First-principles data

| crystal | space group | functional | total magnetic moment per atom [μB per atom] |
|---|---|---|---|
| CaLaMgTaO6 | Pc, No. 7 | r²SCAN+rVV10 | 0.00 |
| Be8CoAl8Si7N24 | P1, No. 1 | DFT-r2SCAN | 0.00 |
| Pb15Zr16TaO48 | P1, No. 1 | DFT-r2SCAN | 0.00 |
| TiFe14Ge | Cmmm, No. 65 | DFT-r2SCAN | 2.14 |
| Bi2SeS2 | Pnma, No. 62 | DFT-HSE06 | 0.00 |
| La2Sn5 | Cmmm, No. 65 | r²SCAN+rVV10 | 0.00 |
| monoclinic HfO2 | P21/c | r²SCAN0 | 0.00 |
| CdBi2 | Pnnm | r²SCAN+rVV10 | 0.00 |